Computed values

When the 3C polytype of SiC (F-43m) with indium substituting for 6.25% of the silicon at a dopant density of 3.0×10²¹ cm⁻³ (neutral dopants on a regular lattice, r2SCAN cell of the dopant-free crystal) is calculated with DFT-r2SCAN (remark: not checked against measurements), the change in the hole Fermi energy due to spin-orbit coupling (measured down from the valence band edge, rigid-band undoped host, same hole count) is 0.005 eV. We ran rev-vdW-DF2//r2SCAN+rVV10 on the removal of one surface atom as GeBr4(g) on initially bare Ge(100), with buckled dimers (p(2×2)), after adsorbing 9.4 Br per nm² (1.28 nm² cell) (remark: not checked against measurements; a rebuilt layer, which a real surface needn't reach; an upper bound) and found that its E_rem, lowest value among the sites found, any ligands sourced from the surface is 0.27 eV. We ran HSE06-D3(BJ)//r2SCAN+rVV10 on the reaction O-H* + HfCl4 → O-HfCl3* + HCl at a full inhibitor layer of butanethiol (bound by BuSH + OH* → C4H9S* + H2O; 3.3 per nm²), less one molecule per cell, on a-HfO₂ with a surface OH coverage of 6.7 per nm² (simulation cell cross-section 1.19 nm²) (remark: not checked against measurements; one patch of a glass that a learned potential made) and found that its reaction energy from the separated reactants to the adsorbed products is -1.40 eV. When gaseous NbCl3⁺ (doublet, cation of: niobium trichloride) is calculated with ωB97X-D3(BJ), the Nb–Cl distance (center to ligand) is 2.190 angstrom and the bond angle ∠(Cl–Nb–Cl) is 118 °. We ran r2SCAN+rVV10 on an N atom (bonded to H and 2 C) of intact adsorbed imidazole on clean Cu(111) (adsorbed at an areal density of 1.14/nm²) and found that its N–H bond length is 1.01 angstrom, its shortest N-C bond distance is 1.35 angstrom, its distance from N to its farthest bonded C neighbor is 1.38 angstrom and its Δz above the uppermost heavy atom of the adsorbate-free surface is 4.2 angstrom. When the hydrogen interstitial paired with silicon-site titanium in beta-Si₃N₄ (P6₃/m) (charge 0, spin 1/2, about Cs symmetry, nucleus: H with 1 N at 1.03 Å and 1 Ti at 2.32 Å, part of the defect, 2.32 Å from the atom with the most spin) is calculated with PBEsol on HSE06 geometries, the isotropic component of the ¹H hyperfine tensor is 4.28 MHz, the T(¹H) (A∥ = A_iso + 2T) is 5.51 MHz and the site spin magnetisation (Voronoi-cell integration) is 0.016 electrons. We ran r2SCAN on r2SCAN+rVV10 geometries on a Si atom (in SiH3; bonded to 3 H, and to Cl of the surface) of reacted Si2H6 (split into ClH3Si (with Cl from the slab, with no bond to the surface) and SiH3 (on Si)) on silicon (100) surface in the 2×1 reconstruction with one chlorine atom bonded to each dimer atom (adsorbed at an areal density of 0.85/nm²) (remark: other products may be lower) and found that its ground-state QTAIM charge of Si is 2.68 e, its Bader charge of Si with the core hole (hole charge included) is 1.87 e and its Bader electrons gained by the adsorbate upon core-hole creation (overestimates the charge transfer) is 0.58. We ran DFT-HSE06 on Mg_Ga near the a-Al₂O₃/a-InGaZnO₄ interface (2.3 angstroms inside the InGaZnO₄ (amorphous) from interface 1) (remark: one site in one model; a metastable level; this method missed its lab check) and found that its trap energy E_T − E_V for the 0/-1 transition, with respect to the a-InGaZnO₄ valence band is 1.11 eV. We ran ωB97X-D3(BJ) on gaseous SnMe(vinyl)⁻ (doublet, anion of: methyl(vinyl)tin) and found that its Hirshfeld charge on Sn is -0.28 e, its methyl ligand charge (Hirshfeld) is -0.31 e, its Hirshfeld group charge q(CH=CH₂) is -0.41 e, its Hirshfeld atomic spin population of tin is 0.80, its Hirshfeld spin population on the methyl ligand is 0.06 and its vinyl Hirshfeld spin population is 0.14. We ran DFT-r2SCAN on a Zn atom (bonded to 3 O; 2.32 Å from the defect) at an O vacancy holding one H (charge +1; as H on metal; the missing O was bonded to 1 In and 2 Zn; nearest metals In at 1.9 Å, Zn at 2.2 Å, Zn at 2.3 Å, Zn at 3.3 Å and In at 4.1 Å) in amorphous InGaZnO4 of low density (5.24 g/cm³) (remark: such values missed their lab check; a learned potential made the glass; includes a lasting rearrangement of the glass) and found that its C_Q(⁶⁷Zn) is 48.7 MHz and its quadrupolar asymmetry parameter η_Q is 0.54. When the dissociation step Mo(NH₂)(CO)₃(ad) → Mo(CO)₃(ad) + NH₂(ad) on β-Mo₂N(001) with mixed Mo/N termination is calculated with rev-vdW-DF2, the transition-state Mo–N bond length for the bond being broken is 3.03 angstrom, the absolute value of the transition-state imaginary frequency, frozen slab is 193 cm^-1, the net QTAIM charge on the adsorbate in the transition state is -1.65 e and the ZPE correction to the forward barrier is 0.00 eV. We ran rev-vdW-DF2 on HF on F/Ir(211) at an F precoverage of 14.6 atoms/nm² (cell cross-section 1.09 nm^2) (remark: this method missed its lab check on clean surfaces; an adsorbed state may be short-lived; the layer has a lower arrangement that the search missed) and found that its energy of adsorption (negative = exothermic) is -0.22 eV and its change in adsorbate binding energy from the clean surface (positive = weakened, negative = strengthened) is 0.05 eV.